1. Ir(111), with a quarter layer of O in fcc hollows (2×2), surface Ir atom (bonded to 9 Ir, and to I and Hf of the adsorbate; 1.2 Å below the adsorbate-free surface's top heavy atom) beside intact adsorbed HfI4, coverage 0.98 per nm²: r2SCAN on r2SCAN+rVV10 geometries (remark: partly dissociated, with a bond stretched by over 18%; at best metastable, as a reacted form is lower; a bond of the surface opens) ground-state q$_{Bader}$(Ir) -0.17 e, q$_{Bader}$(Ir) with the core hole (hole charge included) -0.30 e